Calculated properties

* calcium selenogallate (Fddd, no. 70), Se vacancy (V_Se), Wyckoff site 32h, x = 0.0, y = 0.25, z = 0.66, growth conditions giving the lowest defect formation energy: r²SCAN with HSE06 band edges (remark: further charges may be stable) formation energy with the Fermi level at midgap 2.10 eV
* niobium indium carbide MAX phase(101̄0) slab, In (out of Nb₂In) termination above 2 Nb (out of Nb₂In) and 2 C: DFT-r2SCAN direction-averaged surface stress (tensile positive) 1.4 N/m